First-principles data

Q: What does r2SCAN+rVV10 give for Ti4N (space group Cmmm, no. 65)?
A: The degree of elongation of the equilibrium particle shape is 1.06, the flatness of the Wulff construction is 1, the area fraction of the dominant facet family in the Wulff shape is 24 %, the ⟨γ⟩_Wulff is 2.457 J/m^2, the E_f of a 5 nm nanoparticle is -0.590 eV/atom and the sphericity of the equilibrium crystal shape is 0.95.